DFT results

Compound; Space group; Method; net magnetic moment μ [μ_B/atom]
CaIrO8Zr2; Cmmm, no. 65; r2SCAN meta-GGA; 0.0
LaMg5Sr4; P4/mmm, no. 123; r2SCAN meta-GGA; 0.0
Ag7CuF12; R-3, no. 148; r2SCAN meta-GGA; 0.2
AlF6Mo; Fm-3m, no. 225; r2SCAN+U; 0.0
Co3O12Pd4Sr; Im-3, no. 204; r2SCAN+U; 0.0
CaO4V2; P2_1/m, no. 11; r2SCAN+U; 0.0
CuNi9Zn2; P4/mmm, no. 123; r2SCAN meta-GGA; 0.4
SnTaV2; Ama2, no. 40; r2SCAN meta-GGA; 0.2
Ni8Te; I4/mmm; r2SCAN meta-GGA; 0.4
SrMnHfN3; P21/m; r2SCAN meta-GGA; 0.0
MgMnO10Si4; P4/ncc, no. 130; r2SCAN+U; 0.0
CeK3Pu3Se8; R-3m, no. 166; r2SCAN+rVV10; 1.0